Simulation summary

tetragonal Ta₄Nb₂Mo₅W (I4/mmm, No. 139)
functional: r2SCAN+SOC
remark: doubtful: it includes the strain energy of another functional's geometry
Ta₂NbMo₃–Ta₂NbW₃ mixing energy (P4/mmm endmembers as reference): 0.285 meV atom⁻¹

tetragonal Ta₄Nb₂MoW₅ (I4mm, No. 107)
functional: r2SCAN+SOC
remark: doubtful: it includes the strain energy of another functional's geometry
Ta₂NbMo₃–Ta₂NbW₃ mixing energy (P4/mmm endmembers as reference): 0.038 meV atom⁻¹